Computed values

## amorphous Ga-Zn oxide (Ga:Zn = 2:1), Ga atom (bonded to 5 O; to 4 O without the defect; 3.91 Å from the defect) at an O vacancy holding two H (charge 0; as two H on metals; the missing O was bonded to 2 Ga and 2 Zn; nearest metals Ga at 2.2 Å, Ga at 2.4 Å, Zn at 2.5 Å, Zn at 2.6 Å and Ga at 3.6 Å)
DFT (r2SCAN) results
remark: such values missed their lab check; a learned potential made the glass; the sign means little, as η is near 1
⁷¹Ga quadrupole coupling constant (C_Q): 14.2 MHz
electric-field-gradient (EFG) asymmetry η: 0.90

## non-crystalline Ga2O3, Ga atom (bonded to 4 O; 3.96 Å from the defect) at an O vacancy (charge +2; the missing O was bonded to 3 Ga; nearest metals Ga at 1.9 Å, Ga at 2.2 Å, Ga at 2.9 Å, Ga at 3.0 Å and Ga at 3.2 Å)
DFT (r2SCAN) results
remark: such values missed their lab check; a learned potential made the glass; includes a lasting rearrangement of the glass
⁷¹Ga quadrupole coupling constant (C_Q): 17.1 MHz
electric-field-gradient (EFG) asymmetry η: 0.65

## amorphous ternary oxide containing gallium and zinc in a mole ratio of 5 to 1, Ga atom (bonded to 5 O; 2.10 Å from the defect) at an O vacancy (charge 0; the missing O was bonded to 3 Ga; nearest metals Ga at 1.6 Å, Ga at 1.7 Å, Ga at 2.1 Å, Zn at 2.8 Å and Ga at 3.0 Å)
HSE06 on r2SCAN geometries results
remark: such values missed their lab check; a learned potential made the glass
⁷¹Ga quadrupole coupling constant (C_Q): 9.9 MHz

## amorphous ternary oxide containing indium and gallium in a mole ratio of 1 to 2, Ga atom (bonded to 6 O; 2.52 Å from the defect) at interstitial H (charge +1; as a hydroxyl; nearest metals Ga at 2.4 Å, Ga at 2.5 Å, In at 3.0 Å, Ga at 3.2 Å and Ga at 3.3 Å)
HSE06 on r2SCAN geometries results
remark: such values missed their lab check; a learned potential made the glass; includes a lasting rearrangement of the glass
⁷¹Ga quadrupole coupling constant (C_Q): 12.4 MHz

## amorphous ternary oxide containing indium and gallium in a mole ratio of 1 to 5, Ga atom (bonded to 4 O; 2.70 Å from the defect) at an O vacancy (charge +2; the missing O was bonded to 4 Ga; nearest metals Ga at 2.1 Å, Ga at 2.3 Å, Ga at 2.4 Å, Ga at 2.7 Å and Ga at 3.1 Å)
DFT (r2SCAN) results
remark: such values missed their lab check; a learned potential made the glass; includes a lasting rearrangement of the glass
⁷¹Ga quadrupole coupling constant (C_Q): -15.0 MHz
electric-field-gradient (EFG) asymmetry η: 0.83

## amorphous In-Ga-Zn oxide (In:Ga:Zn = 1:4:1), Ga atom (bonded to 5 O at 1.87 to 2.02 Å), defect-free, quenched sample 6
r2SCAN with semicore states results
remark: such values missed their lab check; a learned potential made the glass
⁷¹Ga quadrupole coupling constant (C_Q): -15.8 MHz

## a-In–Ga–Zn–O with cation ratio In:Ga:Zn = 2:3:1, Ga atom (bonded to 4 O; 2.51 Å from the defect) at interstitial H (charge -1; as H on metal; nearest metals Ga at 1.7 Å, Zn at 1.7 Å, Ga at 2.5 Å, In at 3.5 Å and In at 3.6 Å)
LAK on r2SCAN geometries results
remark: such values missed their lab check; a learned potential made the glass; usually not the lowest form at this charge; includes a lasting rearrangement of the glass
⁷¹Ga quadrupole coupling constant (C_Q): -22.8 MHz

## amorphous ternary oxide containing gallium and zinc in a mole ratio of 1 to 1, Ga atom (bonded to 4 O; 2.74 Å from the defect) at interstitial H (charge +1; as a hydroxyl; nearest metals Ga at 2.4 Å, Zn at 2.6 Å, Ga at 2.7 Å, Zn at 2.9 Å and Ga at 3.1 Å)
DFT (r2SCAN) results
remark: such values missed their lab check; a learned potential made the glass
⁷¹Ga quadrupole coupling constant (C_Q): 15.4 MHz
electric-field-gradient (EFG) asymmetry η: 0.48

## amorphous Ga-Zn oxide (Ga:Zn = 1:2), Ga atom (bonded to 4 O at 1.79 to 1.99 Å), defect-free, quenched sample 6
LAK on r2SCAN geometries results
remark: such values missed their lab check; a learned potential made the glass
⁷¹Ga quadrupole coupling constant (C_Q): 28.5 MHz

## amorphous In-Ga-Zn oxide (In:Ga:Zn = 1:3:2), Ga atom (bonded to 5 O at 1.83 to 2.18 Å), defect-free, quenched sample 6
LAK on r2SCAN geometries results
remark: such values missed their lab check; a learned potential made the glass
⁷¹Ga quadrupole coupling constant (C_Q): -24.5 MHz

## a-In–Ga–Zn–O with cation ratio In:Ga:Zn = 1:3:6, Ga atom (bonded to 5 O at 1.85 to 2.02 Å), non-defective cell, melt-quench realization 5
r2SCAN with semicore states results
remark: such values missed their lab check; a learned potential made the glass
⁷¹Ga quadrupole coupling constant (C_Q): -17.9 MHz